[SOGGA] La₆ZnIn₅ (#65), (010) surface plane, thickness t = 16.4 Å: calculated bandgap energy = 0.00 eV
[HISS] CrPd₄ (#87), (110) surface plane, thickness t = 12.9 Å (remark: not the ground state): calculated bandgap energy = 0.00 eV